{"compound": "Mg+W co-substituted AlN in the zinc blende structure (cation site fractions: Mg 12.5%, W 4.17%)", "system": "unstressed, disorder represented by a single Al40Mg6W2N48 quasirandom cell", "method": "DFT (r2SCAN)", "remark": "not checked against measurements", "a-axis lattice parameter [Å]": 4.431}
{"compound": "layered hexagonal (held flat) AlN with In on 12.5% of the cation sites and Y on 12.5% of the cation sites", "system": "stress-free, one quasi-random Al36In6Y6N48 cell", "method": "r²SCAN+rVV10", "remark": "not checked against measurements", "a-axis lattice parameter [Å]": 3.429, "c lattice parameter [Å]": 4.410}